First-principles data

[GFN1-xTB (tight binding)] Al6PAs5 [C222], +1.5% (001) biaxial strain: E_strained − E_unstrained = 2.361 meV atom⁻¹, avg. in-plane stress (+ = tension) = 1.136 GPa
[DFT (r2SCAN)] In4P3As [P3m1], +0.8% [0001] uniaxial strain: E_strained − E_unstrained = 0.606 meV atom⁻¹, uniaxial stress (+ tensile, − compressive) = 0.918 GPa
[DFT (r2SCAN)] HfAuAl [F-43m], -0.5% (001) biaxial strain: E_strained − E_unstrained = 0.670 meV atom⁻¹, avg. in-plane stress (+ = tension) = -1.055 GPa
[DFT (PBEsol)] sinoite (disilicon dinitride oxide), strained +3.38% in shear between [001] and [100]: E_strained − E_unstrained = 2.454 meV atom⁻¹, shear stress = 1.943 GPa